| Compound | Space group | System | Theory | Density of states within about 0.4 eV of the Fermi energy [states/eV per atom] |
|---|---|---|---|---|
| hafnium tantalum niobium carbide (Hf3Ta3NbC7) | P1 | - | rev-vdW-DF2 | 0.272 |
| Ti-Pt-Pd compound Ti2PtPd | Cmmm | - | DFT-PBEsol | 1.064 |
| PdGeTe | P213 | - | r2SCAN+rVV10 | 0.293 |
| Y-Pd-Al compound Y3Pd2Al7 | R-3m | indium substitutional on palladium (In_Pd), 1/8 substitution | DFT-r2SCAN | 0.422 |